Calculated properties

* Li2PrAlO4 in I-42m: DFT-PBEsol energy to promote an f electron to empty band states (Hubbard-I limit) 5.4 eV
* rhombohedral Tm3Bi13O24 in R3: hybrid DFT (HSE06) (remark: 4f levels left out) calculated electronic band gap 3.44 eV
* monoclinic Li2SrCaGa2N4 in P2_1/c: DFT (r2SCAN) average volume per atom 12.4 Å^3/atom
* trigonal Tl2HfO3 in P-3: r2SCAN+rVV10 magnetization M 0.00 μB/atom
* cubic Sc3SbTe3 in Pm-3m: r2SCAN+rVV10 formation enthalpy -1.25 eV atom⁻¹
* orthorhombic AgCuWTe4 in I222: hybrid DFT (HSE06) calculated minimum direct energy gap 1.27 eV, calculated SOC-corrected band gap 0.89 eV
* orthorhombic Si2OTeF4 in Cmcm: G0W0 from r2SCAN (with r2SCAN's spin-orbit coupling added) calculated direct bandgap Eg,dir (G0W0 with SOC) 6.34 eV, lowest direct bandgap relative to the fundamental bandgap (one-shot GW with spin-orbit interaction) 0.00 eV
* monoclinic NaLi2Ni2O4 in C2/m, V(O)^0 center: r2SCAN+U vacancy-induced change in total magnetic moment 0.00 μ_B